DFT results

Hf2PdSi2 (Immm), at a pressure of 3 GPa | HSE | calculated VBM–CBM gap: 0.00 eV
Hf4AuSnN2 (P-6m2) | r²SCAN | average volume per atom: 16.2 Å3/atom
Sc2ZrAlN (P4/mmm) | GGA-PBEsol | ρ0λ within the basal plane: 16.71 10⁻¹⁶ Ω m² | ρλ figure of merit for c-axis transport: 13.50 10⁻¹⁶ Ω m² | ν_VRH: 0.215 | aggregate compressional wave velocity VP: 7.577 km s⁻¹ | transverse wave speed cT in a polycrystalline solid: 4.568 km s⁻¹ | Debye temperature from elastic constants: 587.2 K
B4Sb3As (P-43m) | DD-r2SCANH | calculated VBM–CBM gap: 1.31 eV
CaFe2Si2 (I4/mmm), +1% [100] uniaxial strain | HSE (remark: doubtful) | average volume per atom: 16.8 Å3/atom
In3GaSbAs3 (Amm2) | ωB97X (remark: doubtful: the run may have ended in a false, metastable or unconverged electronic or spin state) | calculated VBM–CBM gap: 4.05 eV
Cu2CdGeSeS3 (P1) | GGA-PBEsol | ΔEf: -0.40 eV/atom
cobalt distannide (Fm-3m) | GGA-PBEsol | min. optical phonon freq. at Γ (imag. as negative): 145.4 cm-1
ZnMnSn (P4/nmm), on the lattice of MgMnSn | PBEsol+SOC | total magnetic moment per atom: 1.15 Bohr magnetons per atom
Na7BiO6 (R3) | r²SCAN | ε(0): 8.6
Zr3S3Se2Te (Cm), -1.5% biaxial strain parallel to (001) | r2SCAN+D3(BJ)-ATM | average volume per atom: 25.1 Å3/atom
LuRu2B2 (I4/mmm) | OFR2 | ΔEf: -0.48 eV/atom
CdSrMgMoO6 (F-43m) | r2SCANh | calculated smallest valence-to-conduction band gap at the same k-point: 1.746 eV
Ca2Cu2Ge2C (C2/m) | HSE | ΔEf: -0.01 eV/atom
Hg4S2SeTe (Cm), keeping the Pb4S2SeTe lattice | GGA-PBEsol (remark: without LO-TO splitting) | highest Γ-point phonon frequency: 270 cm-1
ordered Mg0.75Zn0.25O (Pm-3m) | HSE12 | calculated VBM–CBM gap: 4.72 eV